First-principles data

Pt2ZrS4Te2 (C2/m)
functional: r2SCAN meta-GGA
E_f: -0.66 eV atom⁻¹

GeO2 (germanium(IV) oxide) (C2/m)
functional: DFT (PBEsol)
E_f: -1.61 eV atom⁻¹
experiment: GeO2 (phase not stated): formation enthalpy = -580 kJ/mol (298 K)

ZnCa2SO6 (R-3)
functional: DFT-LDA
remark: doubtful: it includes the strain energy of another functional's geometry
E_f: -2.29 eV atom⁻¹

Ni3FeV2 (P4/mmm)
functional: DFT (PBEsol)
E_f: -0.15 eV atom⁻¹